AlAu2CaSi (I-4m2); r²SCAN; Ca 3d PDOS at E_F (states/eV/Ca atom): 0.34; Au 5d PDOS at E_F (states/eV/Au atom): 0.097; Al 3p PDOS at E_F (states/eV/Al atom): 0.35; Si 3p PDOS at E_F (states/eV/Si atom): 0.45